DFT results

a-InGaZnO4 obtained at a quenching rate of 270 K ps⁻¹, O atom (bonded to 2 In, 1 Ga and 1 Zn at 1.89 to 2.21 Å), defect-free, quenched sample 8 | r²SCAN (remark: such values missed their lab check; a learned potential made the glass) | C_Q(¹⁷O): 2.82 MHz | quadrupolar asymmetry parameter ηQ: 0.72